Simulation summary

When Cs2VCl5Br [I4mm] is calculated with DFT (r2SCAN), the mass density is 3.421 g/cm³, the average nearest-neighbour interatomic distance is 2.640 Å, the lattice parameter a is 7.349 Å, the c lattice constant is 10.31 Å and the mean Cs-site bond distance (CN = 12) is 3.674 Å.

Experimentally, Al2S4Zn (wurtzite, P63mc) has a density of 2.727 g/cm³ (prepared at 1100 C, X-ray diffraction). When Al2S4Zn [P-3m1] is calculated with HSE06+D3, the mass density is 2.897 g/cm³, the average nearest-neighbour interatomic distance is 2.259 Å, the lattice parameter a is 3.656 Å, the c lattice constant is 24.52 Å and the avg. 1NN shell distance (Al site) is 2.394 Å.

When Al3Ni2Ru [P4/mmm] is calculated with DFT (PBEsol), the mass density is 6.744 g/cm³, the average nearest-neighbour interatomic distance is 2.509 Å, the lattice parameter a is 2.965 Å, the c lattice constant is 8.386 Å and the mean Ni-site bond distance (CN = 14) is 2.678 Å.

When CGe3Si2 [Cm] is calculated with DFT (r2SCAN), the mass density is 4.542 g/cm³, the average nearest-neighbour interatomic distance is 2.103 Å, the lattice parameter a is 12.19 Å, the cell length b is 3.629 Å, the c lattice constant is 5.214 Å and the β (conventional cell) is 115.0 deg.

We ran hybrid DFT (HSE06) on Ga2Al2AsSb3 [Fmm2] (Amm2 order) and found that its mass density is 4.791 g/cm³, its average nearest-neighbour interatomic distance is 2.550 Å, its lattice parameter a is 8.538 Å, its cell length b is 8.538 Å and its c lattice constant is 12.05 Å.

When WMoCo2 [P4/mmm] is calculated with DFT (r2SCAN), the mass density is 12.90 g/cm³, the average nearest-neighbour interatomic distance is 2.618 Å, the lattice parameter a is 2.640 Å, the c lattice constant is 7.342 Å and the mean Co-site bond distance (CN = 12) is 2.625 Å.

When FOSc [R-3m] is calculated with DFT (PBEsol), the mass density is 4.135 g/cm³, the average nearest-neighbour interatomic distance is 2.150 Å, the lattice parameter a is 3.532 Å, the c lattice constant is 17.84 Å and the mean Sc-site bond distance (CN = 8) is 2.194 Å.

We ran DFT (r2SCAN) on CrFeMn2 [Fm-3m] (remark: doubtful) and found that its mass density is 7.202 g/cm³, its average nearest-neighbour interatomic distance is 2.536 Å, its lattice parameter a is 5.856 Å and its mean Fe-site bond distance (CN = 8) is 2.536 Å.

When CdSe4W [P2/c] is calculated with DFT (PBEsol), the mass density is 7.043 g/cm³, the average nearest-neighbour interatomic distance is 2.460 Å, the lattice parameter a is 5.933 Å, the cell length b is 7.734 Å, the c lattice constant is 6.293 Å and the β (conventional cell) is 91.78 deg.

When NbRh2 [I4/mmm] is calculated with DFT (r2SCAN), the mass density is 10.97 g/cm³, the average nearest-neighbour interatomic distance is 2.754 Å, the lattice parameter a is 2.798 Å, the c lattice constant is 11.55 Å and the mean Nb-site bond distance (CN = 12) is 2.768 Å.

When La6C2InSb [Fm-3m] is calculated with DFT (r2SCAN), the mass density is 6.386 g/cm³, the average nearest-neighbour interatomic distance is 2.826 Å, the lattice parameter a is 10.44 Å and the mean In-site bond distance (CN = 12) is 3.691 Å.

When AlPd4U [F-43m] is calculated with DFT (PBEsol), the mass density is 11.43 g/cm³, the average nearest-neighbour interatomic distance is 2.751 Å, the lattice parameter a is 7.376 Å and the mean Pd-site bond distance (CN = 6) is 2.608 Å.